Simulation summary

Task: estimate the r2SCAN+U result for CaCo15(CO3)16 [#148].
Answer: G 58 GPa and Young's modulus E 151 GPa